Simulation summary

Ru2MgTe5 (Cmc21) was studied in r2SCAN+rVV10, where its heat of formation equals -0.51 eV atom⁻¹. Within r²SCAN, MoNbTi2 (Fm-3m) is found to have a heat of formation of 0.07 eV atom⁻¹. Cr3MnB8 (R-3m) was studied in r²SCAN, where its heat of formation equals -0.31 eV atom⁻¹. Within r²SCAN, AuCd2BiS4 (Cmmm) is found to have a heat of formation of -0.40 eV atom⁻¹. Sr2CrMn2As2O2 (I4/mmm) was studied in r²SCAN, where its heat of formation equals -1.68 eV atom⁻¹. Within r²SCAN, Nd2PdPb (P21/c) is found to have a heat of formation of -0.79 eV atom⁻¹. Within r²SCAN, Sc2YNdO6 (P42/nmc) is found to have a heat of formation of -3.70 eV atom⁻¹. In2Ge3N4 (P21/m) was studied in r²SCAN, where its heat of formation equals -0.07 eV atom⁻¹. Within r²SCAN, In2CoLu (I4/mmm) (nonmagnetic calculation) is found to have a heat of formation of -0.23 eV atom⁻¹. Within r2SCAN+rVV10, MoNb2O7 (P21/c) is found to have a heat of formation of -2.69 eV atom⁻¹. Within r²SCAN, SnIr6Sc (Fm-3m) is found to have a heat of formation of -0.31 eV atom⁻¹. Sn2Ru2Fe2NbZr (P-4m2) was studied in r2SCAN+rVV10, where its heat of formation equals -0.28 eV atom⁻¹. Within r²SCAN, Al2BaI8 (P-4n2) is found to have a heat of formation of -1.16 eV atom⁻¹. Within r2SCAN+rVV10, RhW3P2 (I-4m2) (nonmagnetic calculation) is found to have a heat of formation of -0.39 eV atom⁻¹. Within r²SCAN, GaScSiO5 (P-1) is found to have a heat of formation of -2.95 eV atom⁻¹. Within r²SCAN, WAg2CaS4 (P-1) is found to have a heat of formation of -0.96 eV atom⁻¹. Within r²SCAN, IrOsTi3 (P4/mmm) is found to have a heat of formation of -0.78 eV atom⁻¹. Within r2SCAN+rVV10, Th4AgAs3 (Pm-3m) is found to have a heat of formation of -1.14 eV atom⁻¹. Within r²SCAN, W4Zn3 (C2/m) is found to have a heat of formation of 0.03 eV atom⁻¹. Within r²SCAN, LiNa5B6O12 (C2) is found to have a heat of formation of -2.38 eV atom⁻¹. Within r2SCAN+U, NiCu2O3 (P-1) is found to have a heat of formation of -0.92 eV atom⁻¹. Within r²SCAN, Ca2SBr2 (R-3m) is found to have a heat of formation of -2.36 eV atom⁻¹. Within r2SCAN+U+rVV10, Mg2GeSiO6 (I41/acd) (no spin) is found to have a heat of formation of -2.70 eV atom⁻¹. Within HSE06, Al5Ni3Be4O16 (P-1) is found to have a heat of formation of -2.51 eV atom⁻¹.